Simulation summary

We ran r2SCAN+D3(BJ) on In2Ga2S3Se (Cm) (+3% biaxial strain in the (100) plane, other dimensions held) and found that its strain energy E_s is 15.17 meV atom⁻¹ and its avg. in-plane stress (+ = tension) is 3.075 GPa.

We ran DFT-LDA on HfTiN2S (I4mm) (-0.5% (001) biaxial strain) and found that its strain energy E_s is 0.631 meV atom⁻¹ and its avg. in-plane stress (+ = tension) is -1.127 GPa.

When tetragonal perovskite SRO (I4/mcm) (uniaxial strain ε = -2% along [001]) is calculated with GGA-PBEsol (remark: doubtful), the strain energy E_s is 3.996 meV atom⁻¹ and the uniaxial stress σ (positive in tension) is -4.141 GPa.

We ran PET-MAD-S 1.6 (machine-learned potential) on TiWPtAl3 (Amm2) (-3% uniaxial strain along [010], other dimensions held) and found that its strain energy E_s is 9.405 meV atom⁻¹ and its uniaxial stress σ (positive in tension) is -6.820 GPa.

When zinc-blende ZnSe (F-43m) (+2% biaxial strain in the (110) plane, other dimensions held) is calculated with Stillinger-Weber (force field), the strain energy E_s is 8.346 meV atom⁻¹ and the avg. in-plane stress (+ = tension) is 2.938 GPa.

When 2H-YCuO2 (P6_3/mmc) (-1.6% (10-10) biaxial strain) is calculated with r²SCAN, the strain energy E_s is 6.975 meV atom⁻¹ and the avg. in-plane stress (+ = tension) is -4.445 GPa.

We ran PET-MAD-S 1.6 (machine-learned potential) on ZnAlPS (R3m) (+2% biaxial strain in (10-10), no Poisson relaxation) and found that its strain energy E_s is 9.198 meV atom⁻¹ and its avg. in-plane stress (+ = tension) is 3.479 GPa.

When Li4SrSb2 (R-3m) (+4.5% shear, axes [1-100] and [0001]) is calculated with PET-OMat-S (machine-learned potential), the strain energy E_s is 2.723 meV atom⁻¹ and the tangential stress is 0.807 GPa.

We ran r²SCAN on MgInBr2Cl (P4/mmm) (uniaxial strain ε = +3% along [110]) and found that its strain energy E_s is 2.970 meV atom⁻¹ and its uniaxial stress σ (positive in tension) is 1.129 GPa.

When Mg3Te2S (Cc) (+0.75% biaxial strain in the (001) plane) is calculated with DFT-LDA, the strain energy E_s is 0.755 meV atom⁻¹ and the avg. in-plane stress (+ = tension) is 0.574 GPa.

We ran DFT-LDA on 4H-Ag (P63/mmc) (-1.2% uniaxial strain along [11-20]) (remark: doubtful) and found that its strain energy E_s is 0.675 meV atom⁻¹.

When CaSnO3 (calcium stannate) (R-3) (+2% biaxial strain in (0001), no Poisson relaxation) is calculated with PET-OMAD-S (machine-learned potential), the strain energy E_s is 11.24 meV atom⁻¹ and the avg. in-plane stress (+ = tension) is 6.478 GPa.